Computed values

the aqueous conversion of [Cu(C6H4N3)(H2O)4]⁺ (square pyramidal, doublet, ligand bound by 1 ring N) to [Cu(C6H4N3)(H2O)5]⁺ (octahedral, doublet, ligand bound by 1 ring N) (balanced by liquid water; ligand, in any protonation state: benzotriazole) was studied in ωB97M-V/SMD//B3LYP-D4 with 12 explicit outer waters and a learned potential's vibrations (remark: not checked against measurements; unsure by about 10 kJ/mol), where its standard Gibbs free energy change at 25 °C equals 5.0 kJ mol⁻¹.

the reaction BH3* + Br* → BH2* + HBr* on Mo(110) precovered with 6.2 Br per nm² (1.12 nm² cell) was studied in harmonic transition-state theory on rev-vdW-DF2 (remark: this method missed its lab check on clean surfaces' barriers; the barrier may be too high, as the path starts above the reactants' lowest state), where its base-10 logarithm of the per-site forward rate constant in s⁻¹ at 200 °C and unit coverages equals -13.2, its base-10 logarithm of the per-site forward rate constant in s⁻¹ at 300 °C and unit coverages equals -8.5, its base-10 logarithm of the per-site forward rate constant in s⁻¹ at 400 °C and unit coverages equals -5.1 and its log₁₀(k_−1/s⁻¹), reverse step, per site with θ = 1 for each reacting adsorbate, T = 300 °C equals 6.9.

Within r2SCAN+rVV10//rev-vdW-DF2, SiBrI₃_ads → SiI₃_ads + Br_ads on silicon-terminated tetragonal MoSi₂(112) (remark: not checked against measurements) is found to have an energy change of the surface reaction, each species adsorbed on its own of -1.74 eV.

The etch reaction MgCl2(s) + Hhfac(g) → MgCl(hfac)(g) + HCl(g) of solid MgCl₂ (space group R-3m) was studied in r2SCAN+rVV10, where its ΔE_rxn per atom removed (overall reaction) equals 2.00 eV.